PW91 predicts that Cd substituting for In (site 1 of 3) in In3AlO6 (R3) (1 in 12) (remark: doubtful: a missing or small moment may come from starting with too little spin, or none) has a calculated largest E_g near the Fermi energy of 1.853 eV.

GGA-PBE gives ordered MoS0.5Te1.5 (P3m1) a calculated largest E_g near the Fermi energy of 0.247 eV and a calculated E_gap (HOMO-LUMO) of 0.247 eV.